First-principles data

compound & space group & system & functional & remark & result \\
\hline
Dy2Co(SO4)2(TeO3)2 & P-1, No. 2 & (001) slab, Dy termination above O & r2SCAN+U & 4f moments left out & moment within spheres of topmost atoms (Co) 2.53 μB \\
FeNi3 & P6_3/mmc, No. 194 & (10-11) slab, 2 Ni termination above FeNi & r2SCAN meta-GGA & - & moment within spheres of topmost atoms (Ni) 0.89 μB; moment within spheres of topmost atoms (Fe) 3.20 μB \\
FeGa5 & I4/mcm & (110) surface, ending in half a plane of Ga over Ga & r2SCAN meta-GGA & - & moment within spheres of topmost atoms (Fe) 2.05 μB \\
MoMn2B4 & Immm, No. 71 & (011) slab, a half-occupied layer of Mo termination above Mn & r2SCAN meta-GGA & - & moment within spheres of topmost atoms (Mn) 3.38 μB \\